DFT results

Compound, Case, Method, Remark, Result
amorphous In-Zn oxide (In:Zn = 5:1), "In atom (neighbours O at 2.11, 2.16, 2.19 and 2.24 Å; H at 1.78 Å; nearest metal In at 3.17 Å; 1.78 Å from the defect) at an O vacancy holding two H (charge +2; as one H on metal and a hydroxyl; the missing O was bonded to 3 In; nearest metals In at 2.0 Å, In at 2.3 Å, In at 2.7 Å, Zn at 2.8 Å and In at 3.5 Å)", HSE06 on r2SCAN geometries, "such values missed their lab check, which had only other elements; a learned potential made the glass", quadrupole coupling constant C_Q of ¹¹⁵In -290 MHz; EFG tensor asymmetry 0.43
amorphous InZnO_x (In/Zn = 2/1), "In atom (bonded to 6 O at 2.14 to 2.27 Å), quenched structure 6, no defects", LAK on r2SCAN geometries, "such values missed their lab check, which had only other elements; a learned potential made the glass", quadrupole coupling constant C_Q of ¹¹⁵In -129 MHz